Computed values

Crystal; Space group; Theory; Theoretical energy gap [eV]
Nb4VRu; P4/mmm; SCAN; 0.00
rhombohedral lanthanum indium telluride LaInTe2; R3m, #160; optB86b-vdW; 0.38